{"compound": "triclinic Mo2 O11 V2", "space_group": "P-1, #2", "method": "r2SCAN meta-GGA", "total magnetic moment per atom [μ_B/atom]": 0.00}
{"compound": "InGa5S6", "space_group": "Cm", "method": "r2SCAN meta-GGA", "total magnetic moment per atom [μ_B/atom]": 0.00}
{"compound": "cubic Fe3 Ni1 Zr2", "space_group": "P-43m, #215", "method": "r2SCAN meta-GGA", "total magnetic moment per atom [μ_B/atom]": 0.86}
{"compound": "Cs3K3Ba4Ta2O12", "space_group": "Cm", "method": "r2SCAN+rVV10", "total magnetic moment per atom [μ_B/atom]": 0.00}